Computed values

[RPBE//r2SCAN+rVV10] clean ruthenium (0001) surface, reaction Ru(acac)3 → C15H20O6Ru* + H* (by C-H scission; Ru(acac)3 = tris(acetylacetonato)ruthenium), 1.57 nm² periodic slab model (remark: not checked against measurements): adsorbed-product state energy with respect to the isolated reactants (with annealing of the surface) = 0.77 eV
[r2SCAN+rVV10] a-SiO2 with a surface OH coverage of 4.1 per nm², H2O adsorbed on a full inhibitor layer of octylphosphonic acid (bound by OctPO3H2 + OH* → PC8H18O3* + H2O; 4.1 per nm²), 1.45 nm² periodic slab model (remark: one patch of a glass that a learned potential made; the reference surface relaxed to a lower form; the slab has a lower form): minimum O(molecule)–Si(surface) distance = 1.85 Å, minimum H(molecule)–O(surface) distance = 1.55 Å, minimum H(molecule)–P(surface) distance = 2.36 Å, maximum relative elongation of the molecule's O–H bonds on adsorption = 6 %, net molecular charge in the adsorbed state (Bader partitioning) = -0.05 e